Computed values

We ran RPBE on NH2/IrO2(110), clean surface (undissociated, 0.83 molecules/nm²) (remark: the thin slab distorts) and found that its shortest interfacial N-Ir bond, adsorbate N to substrate Ir is 1.92 Å.

We ran rev-vdW-DF2 on NH2 adsorbed on Ir(211) precovered with 14.6 F per nm² (1.09 nm² cell) (remark: the layer rearranges into a higher form than its reference, and a lower one may exist; the layer has a lower arrangement that the search missed) and found that its nearest-neighbour N_ads–Ir_surf distance is 2.03 Å and its adsorbate N–H bond length is 1.03 Å.